bare monoclinic ZrO2(-111), surface Zr atom (bonded to 6 O, and to S of the adsorbate; 1.3 Å below the adsorbate-free surface's top heavy atom) beside reacted MeSH (split into CH3S (on Zr) and H (on O)), coverage 0.75 per nm² by HSE06 ΔSCF on r²SCAN+rVV10 geometries (remark: its lab check passed, but had no case like this; other products may be lower; less sure for a transition metal in a compound) -> core-level Zr 3d5/2 binding-energy shift (relative to the substrate's own line) -0.20 eV